Simulation summary

Compound	Theory	Remark	Distance to the nearest Co atom (at its lowest site) [Å]	Height above the clean surface's outermost atom (at its lowest site) [Å]	Bader charge (at its lowest site) [e]	Magnitude of its Hirshfeld spin moment (at its lowest site) [μB]
single Co adatom on the Co_0.75Al_0.25 surface alloy on Co(0001) (alloyed in the top layer only)	RPBE	the added element's arrangement is assumed	2.28	1.42	0.04	2.17